crystal	symmetry	method	result
Bi1 Gd1 Rh1	P6_3mc	DFT-r2SCAN	shear elastic modulus 28 GPa; modulus of elasticity 77 GPa
F6 Mo1 Na1 Rb2	P4/mmm	r2SCAN+U	total magnetic moment per atom 0.00 Bohr magnetons per atom
titanium difluoride	P4_2/mnm	r2SCAN+U	ΔEf -3.29 eV atom⁻¹
Co3 Cr1 H4 O8	P-1	r2SCAN+rVV10	total magnetic moment per atom 0.00 Bohr magnetons per atom